Simulation summary

We ran r²SCAN+U on Li₂CeMnO₄ [I4̄m2, tetragonal] and found that its density is 4.96 g/cc and its decomposition energy (negative if stable) is 63 meV per atom.
We ran r²SCAN on Sc₂SiTe [R3̄m, rhombohedral] and found that its density is 4.40 g/cc, its decomposition energy (negative if stable) is 45 meV per atom, its atomization energy per atom is 4.81 eV per atom and its DOS(E_F) is 0.15 per eV per atom.
We ran r²SCAN on Ti₃Te₄ [P6₃/m, hexagonal] and found that its density is 5.66 g/cc, its decomposition energy (negative if stable) is -23 meV per atom, its atomization energy per atom is 4.17 eV per atom and its DOS(E_F) is 0.45 per eV per atom.
When Ti₂CN [P4/mmm, tetragonal] is calculated with r²SCAN, the density is 5.17 g/cc, the decomposition energy (negative if stable) is 6 meV per atom, the atomization energy per atom is 6.94 eV per atom and the DOS(E_F) is 0.31 per eV per atom.
We ran r²SCAN on Zr₂ReIn [Fm3̄m, cubic] and found that its density is 10.14 g/cc, its decomposition energy (negative if stable) is 156 meV per atom, its atomization energy per atom is 5.58 eV per atom and its DOS(E_F) is 0.40 per eV per atom.
When hexagonal perovskite Ba₃ErMn₂O₉ is calculated with r²SCAN, the density is 6.74 g/cc, the decomposition energy (negative if stable) is 25 meV per atom and the DOS(E_F) is 0.60 per eV per atom.
We ran r²SCAN on Pd₂Se₃ [Pmmn, orthorhombic] and found that its density is 6.00 g/cc, its decomposition energy (negative if stable) is 10 meV per atom and its atomization energy per atom is 3.50 eV per atom.
We ran r²SCAN+U on CaV₄O₆ [P2₁/m, monoclinic] and found that its density is 4.90 g/cc and its decomposition energy (negative if stable) is 17 meV per atom.
We ran r²SCAN on Ca5Y3Mn3Ti5O24 [P1] and found that its density is 4.66 g/cc, its decomposition energy (negative if stable) is 13 meV per atom and its atomization energy per atom is 6.38 eV per atom.
We ran r²SCAN+U on Ti₂VO₆ [P4₂/mnm, tetragonal] and found that its density is 4.37 g/cc and its decomposition energy (negative if stable) is 21 meV per atom.
We ran r²SCAN+rVV10 on ZrTa2Se6 [C2/m] and found that its density is 7.39 g/cc, its decomposition energy (negative if stable) is 41 meV per atom, its atomization energy per atom is 5.43 eV per atom and its DOS(E_F) is 0.47 per eV per atom.
We ran r²SCAN+U on Sr2CrNbO6 [Fm-3m] and found that its density is 5.63 g/cc and its decomposition energy (negative if stable) is -64 meV per atom.